Simulation summary

Within r2SCAN+D3(BJ), a delafossite ScAgO$_{2}$(11$\bar{2}$0) slab (4.8-Å-thick slab) is found to have a VBM depth below vacuum of 4.8 eV. Within r²SCAN, a monoclinic InGaS$_{2}$Se(010) slab (space group Cm) (5.7-Å-thick slab) is found to have a VBM depth below vacuum of 6.1 eV. Neutral antisite Sn on the Se sublattice (Sn$_{\mathrm{Se}}$) (next to 1 Sn and 2 Te) in a sheet of Sn$_{2}$TeSe$_{6}$ (27-atom simulation cell) was studied in r²SCAN (remark: doubtful), where its VBM depth below vacuum equals 5.8 eV. a tetragonal NaAuC$_{2}$(110) slab (space group P4/mmm) (13.1-Å-thick slab) was studied in LDA, where its VBM depth below vacuum equals 5.6 eV. A two-dimensional (2D) nanosheet of rhombohedral CuP$_{2}$BiSe$_{6}$ (space group R$\bar{3}$) (2 ML) was studied in LDA, where its VBM depth below vacuum equals 5.7 eV. The (100) surface of K3F2Br (space group Immm) (10.7 Å film) was studied in r2SCAN+SOC, where its VBM depth below vacuum equals 5.1 eV. A neutral Mo-on-Se antisite (site 3 of 4) in a sheet of WMo3Se4Te4 (72-atom cell) was studied in rMS-RPBEl (remark: doubtful), where its VBM depth below vacuum equals 4.7 eV. a cubic potassium fluorogermanate(110) slab (5.8-Å-thick slab) was studied in r²SCAN, where its VBM depth below vacuum equals 9.0 eV. Within LDA, a two-dimensional (2D) nanosheet of trigonal La$_{2}$SnI$_{2}$ (space group P$\bar{3}$m1) (2 ML) is found to have a VBM depth below vacuum of 4.7 eV. Within PBEsol+D3(BJ), a two-dimensional (2D) nanosheet of tetragonal calcium hydride iodide (CaHI) (space group P4/nmm) (number of layers: 1) is found to have a VBM depth below vacuum of 6.6 eV. Within LDA, a two-dimensional (2D) nanosheet of PtTeSe$_{4}$ is found to have a VBM depth below vacuum of 5.3 eV. a CuPt-ordered InGaSb$_{2}$(11$\bar{2}$0) slab (8.9-Å-thick slab) was studied in r²SCAN, where its VBM depth below vacuum equals 4.8 eV. Within HISS, the (110) surface of NaLiZnSe2 (sodium lithium zinc selenide) (space group C2/m) (7.6 Å film) is found to have a VBM depth below vacuum of 6.2 eV. Within HSE06@PBE, an orthorhombic GaAlN$_{2}$(100) slab (space group Pca2$_{1}$) (5.4-Å-thick slab) is found to have a VBM depth below vacuum of 6.5 eV. a monoclinic LaBiO$_{4}$(001) slab (space group C2/c) (10.3-Å-thick slab) was studied in r²SCAN, where its VBM depth below vacuum equals 5.9 eV. an orthorhombic Cd$_{4}$HgS$_{3}$Se$_{2}$(010) slab (space group Imm2) (10.5-Å-thick slab) was studied in HSEsol, where its VBM depth below vacuum equals 6.4 eV. The (001) facet of tetragonal zinc diarsenide (ZnAs$_{2}$) (space group P4$_{3}$2$_{1}$2) (9.7-Å-thick slab) was studied in HSE06, where its VBM depth below vacuum equals 5.1 eV. a tetragonal SnGe$_{3}$(110) slab (space group I$\bar{4}$2d) (8.3 Å slab, dangling bonds saturated with H) was studied in r²SCAN, where its VBM depth below vacuum equals 4.6 eV. A sheet of VOF2 (space group Imm2) (3 layers) was studied in rev-vdW-DF2, where its VBM depth below vacuum equals 6.7 eV. The (001) surface of SrLa2SnO6 (space group P21/c) (9.0 Å film) was studied in N12, where its VBM depth below vacuum equals 4.9 eV. The (100) surface of Li2HgSiSe4 (space group I-42m) (5.7 Å film) was studied in HSE12, where its VBM depth below vacuum equals 6.1 eV. a tetragonal MgGa$_{2}$GeN$_{4}$(100) slab (space group I$\bar{4}$2m) (9.2-Å-thick slab) was studied in PBEsol+D3, where its VBM depth below vacuum equals 5.7 eV. Within HSE06, the (100) surface of Mg2AgGaSe4 (space group I-42m) (6.0 Å film) is found to have a VBM depth below vacuum of 6.4 eV. a monoclinic CdGa$_{2}$SnO$_{6}$(001) slab (space group C2/c) (8.3-Å-thick slab) was studied in HSE06, where its VBM depth below vacuum equals 7.2 eV. The (11-20) surface of Y2NiAs2 (space group P63/mmc) (4.0 Å film) was studied in GGA-PBEsol, where its VBM depth below vacuum equals 4.1 eV. Within sX-LDA, an orthorhombic MgZnS$_{2}$(010) slab (space group Pmc2$_{1}$) (20.3-Å-thick slab) is found to have a VBM depth below vacuum of 6.8 eV. Within HISS, a neutral O vacancy (V$_{\mathrm{O}}$) (next to 2 Ge and 1 Pd) in a sheet of Pd$_{2}$GeO$_{6}$ (27-atom simulation cell) (remark: doubtful) is found to have a VBM depth below vacuum of 8.6 eV. a trigonal KMnSbI$_{6}$(11$\bar{2}$0) slab (space group P312) (7.6-Å-thick slab) was studied in HISS, where its VBM depth below vacuum equals 7.2 eV. A (010)-oriented film of yttrium orthoaluminate (YAlO$_{3}$) (thickness ≈ 11 Å, indices referred to the ordered cell) was studied in LDA, where its VBM depth below vacuum equals 6.5 eV. Within r²SCAN, a two-dimensional (2D) nanosheet of orthorhombic InCrS$_{3}$ (space group Cmc2$_{1}$) (number of layers: 1) is found to have a VBM depth below vacuum of 6.6 eV. a tetragonal Li$_{2}$AcBS$_{4}$(100) slab (space group I$\bar{4}$2m) (9.5-Å-thick slab) was studied in r²SCAN, where its VBM depth below vacuum equals 6.2 eV. a rock-salt barium polonide(110) slab (12.5-Å-thick slab) was studied in sX-LDA, where its VBM depth below vacuum equals 4.1 eV.